Calculated properties

H1 Sb2 Zr1 (R3m, #160)
functional: optB86b-vdW
net magnetic moment μ: 0.00 μ_B/atom

Cs1 Er1 Se2 (R-3m, #166)
functional: HSEsol
average volume per atom: 30.7 Å3/atom